Calculated properties

| formula | case | theory | remark | result |
|---|---|---|---|---|
| In-doped ZnO (P63mc, 2.08% of Zn sites substituted, 8.8×10²⁰ cm⁻³) | periodically doped with neutral impurities, r2SCAN cell parameters from before doping, excluding SOC | DFT (r2SCAN) | the same calculation in HSE06 missed its lab check | calculated doping-induced band gap change between the host-like band edges -0.099 eV |
| rhombohedral InGaZnO4 (R3m) with Hf substituting for 25% of the In (3.1×10²¹ dopants per cm³) | non-SOC calculation, crystal with distinct Ga and Zn layers, ordered array of charge-neutral dopants, undoped lattice constants from r2SCAN | TASK on r2SCAN geometries | the same calculation in HSE06 missed its lab check | calculated doping-induced band gap change between the host-like band edges -0.002 eV |
| rhombohedral InGaZnO4 (R3m) with Mg substituting for 25% of the Zn (3.1×10²¹ dopants per cm³) | non-SOC calculation, crystal with distinct Ga and Zn layers, ordered array of charge-neutral dopants, undoped lattice constants from r2SCAN | DFT (r2SCAN) | the same calculation in HSE06 missed its lab check | calculated doping-induced band gap change between the host-like band edges 0.261 eV |
| Te-substituted 4H-SiC (P63mc, dopant concentration 7.6×10²⁰ cm⁻³, 1.56% of Si positions) | periodic neutral impurity centers of 3m symmetry, hexagonal site with a first shell of 4 C, pristine r2SCAN lattice vectors, non-SOC calculation | HSE06 on r2SCAN geometries | not checked against measurements; another form is close in energy, and other methods may prefer it; other states lie between the host-like edges | calculated doping-induced band gap change between the host-like band edges 0.010 eV; calculated doped-supercell band gap (filled to empty bands, sampled k-points) 1.013 eV |
| GaAs (space group F-43m) doped with 6.9×10²⁰ cm⁻³ Si occupying 3.12% of the Ga sublattice | periodically doped with neutral impurities, r2SCAN cell parameters from before doping, excluding SOC | DFT (r2SCAN) | the same calculation in HSE06 missed its lab check | calculated doping-induced band gap change between the host-like band edges -0.049 eV |
| 3C-SiC (F-43m) with P on 6.25% of the C sites (3.0×10²¹ cm⁻³) | periodic array of neutral dopants, at the undoped r2SCAN lattice, no spin-orbit coupling | TASK on r2SCAN geometries | the same calculation in HSE06 missed its lab check | calculated doping-induced band gap change between the host-like band edges -0.285 eV |
| ZnO (space group P63mc) doped with 2.6×10²¹ cm⁻³ Si (6.25% of the Zn sublattice) | periodically doped with neutral impurities, r2SCAN cell parameters from before doping, excluding SOC | HSE06 on r2SCAN geometries | this method missed its lab check | calculated doping-induced band gap change between the host-like band edges -0.627 eV |
| InAs (space group F-43m) doped with 6.6×10²⁰ cm⁻³ Be occupying 3.7% of the In sublattice | non-SOC calculation, ordered array of charge-neutral dopants, undoped r2SCAN+rVV10 cell parameters | TASK on r2SCAN geometries | the same calculation in HSE06 missed its lab check | calculated doping-induced band gap change between the host-like band edges 0.044 eV |
| β polymorph of Ga2O3 (C2/m) with 6.3×10²⁰ molybdenum atoms per cm³ in place of 1.67% of its gallium atoms | dopants: neutral and periodic, site neighbors: 6 O, lattice: undoped r2SCAN, SOC: off | LAK on r2SCAN geometries | not checked against measurements; other states lie between the host-like edges | calculated doping-induced band gap change between the host-like band edges 0.067 eV |
| β-Ga2O3 (C2/m) with Hf on 1.67% of the Ga sites (6.3×10²⁰ cm⁻³) | periodic array of neutral dopants, site beside 6 O, at the undoped r2SCAN lattice, no spin-orbit coupling | TASK on r2SCAN geometries | the same calculation in HSE06 missed its lab check | calculated doping-induced band gap change between the host-like band edges 0.028 eV |
| Al-doped 3C-SiC (F-43m, 4.5×10²⁰ cm⁻³, 0.926% of C sites substituted) | periodically doped with neutral impurities, r2SCAN cell parameters from before doping, excluding SOC | TASK on r2SCAN geometries | not checked against measurements | calculated doping-induced band gap change between the host-like band edges 0.077 eV |
| InAs (space group F-43m) doped with 2.8×10²⁰ cm⁻³ Mg occupying 1.56% of the In sublattice | non-SOC calculation, ordered array of charge-neutral dopants, undoped r2SCAN+rVV10 cell parameters | TASK on r2SCAN geometries | the same calculation in HSE06 missed its lab check | calculated doping-induced band gap change between the host-like band edges 0.040 eV |
| 2H-stacked MoSe2 (P63/mmc) in which tantalum substitutes for 2% of the molybdenum atoms (impurity density 3.2×10²⁰ cm⁻³) | periodically doped bulk layered solid, neutral dopants, cell held at the pristine r2SCAN+rVV10 size and shape, no spin-orbit interaction | r2SCAN on r2SCAN+rVV10 geometries | the same calculation in HSE06 missed its lab check | calculated doping-induced band gap change between the host-like band edges -0.020 eV |
| Ge (Fd-3m) with Bi on 0.781% of the Ge sites (3.4×10²⁰ cm⁻³) | periodic array of neutral dopants, at the undoped r2SCAN lattice, no spin-orbit coupling, conduction band edge taken at L | HSE06 on r2SCAN geometries | this method missed its lab check; the band edge that is followed isn't the host's outermost in this method | calculated doping-induced band gap change between the host-like band edges -0.037 eV |
| InGaZnO4 (R3m) with Hf on 4% of the Ga sites (4.9×10²⁰ cm⁻³) | crystal with Ga and Zn in separate layers, periodic array of neutral dopants, at the undoped r2SCAN lattice, no spin-orbit coupling | TASK on r2SCAN geometries | the same calculation in HSE06 missed its lab check | calculated doping-induced band gap change between the host-like band edges 0.016 eV |
| 3C-SiC (F-43m) with Ga on 6.25% of the Si sites (3.0×10²¹ cm⁻³) | periodic array of neutral dopants, at the undoped r2SCAN lattice, no spin-orbit coupling | TASK on r2SCAN geometries | the same calculation in HSE06 missed its lab check | calculated doping-induced band gap change between the host-like band edges 0.015 eV |
| InP (space group F-43m) doped with 6.1×10²⁰ cm⁻³ Sn occupying 3.12% of the In sublattice | non-SOC calculation, ordered array of charge-neutral dopants, undoped r2SCAN+rVV10 cell parameters | DFT (r2SCAN) | the same calculation in HSE06 missed its lab check | calculated doping-induced band gap change between the host-like band edges -0.080 eV |
| Si (Fd-3m) with As on 1.56% of the Si sites (7.7×10²⁰ cm⁻³) | periodic array of neutral dopants, at the undoped r2SCAN lattice, no spin-orbit coupling | LAK on r2SCAN geometries | the same calculation in HSE06 missed its lab check | calculated doping-induced band gap change between the host-like band edges -0.016 eV |
| ZnO (space group P63mc) doped with 2.6×10²¹ cm⁻³ Y (6.25% of the Zn sublattice) | periodically doped with neutral impurities, r2SCAN cell parameters from before doping, excluding SOC | TASK on r2SCAN geometries | the same calculation in HSE06 missed its lab check | calculated doping-induced band gap change between the host-like band edges -0.084 eV |
| In2O3 (Ia-3) with Y on 6.25% of the In sites (1.9×10²¹ cm⁻³) | periodic array of neutral dopants, site beside 6 O, at the undoped r2SCAN lattice, site symmetry 2, no spin-orbit coupling | LAK on r2SCAN geometries | the same calculation in HSE06 missed its lab check; another form is close in energy, and other methods may prefer it | calculated doping-induced band gap change between the host-like band edges 0.231 eV |
| Hf-doped ZnO (P63mc, 1.39% of Zn sites substituted, 5.9×10²⁰ cm⁻³) | periodically doped with neutral impurities, r2SCAN cell parameters from before doping, excluding SOC | TASK on r2SCAN geometries | the same calculation in HSE06 missed its lab check | calculated doping-induced band gap change between the host-like band edges -0.070 eV |
| heavily boron-doped 3C-SiC (F-43m, doping concentration 3.0×10²¹ cm⁻³, 6.25% C-site substitution) | periodically doped with neutral impurities, r2SCAN cell parameters from before doping, excluding SOC | LAK on r2SCAN geometries | the same calculation in HSE06 missed its lab check | calculated doping-induced band gap change between the host-like band edges -0.346 eV |
| ZnO (space group P63mc) doped with 2.6×10²¹ cm⁻³ In (6.25% of the Zn sublattice) | periodically doped with neutral impurities, r2SCAN cell parameters from before doping, excluding SOC | LAK on r2SCAN geometries | the same calculation in HSE06 missed its lab check | calculated doping-induced band gap change between the host-like band edges -0.288 eV |
| 2H-stacked MoSe2 (P63/mmc) in which phosphorus substitutes for 1.56% of the selenium atoms (impurity density 5.0×10²⁰ cm⁻³) | periodically doped bulk layered solid, neutral dopants, cell held at the pristine r2SCAN+rVV10 size and shape, no spin-orbit interaction | TASK on r2SCAN+rVV10 geometries | the same calculation in HSE06 missed its lab check | calculated doping-induced band gap change between the host-like band edges -0.071 eV |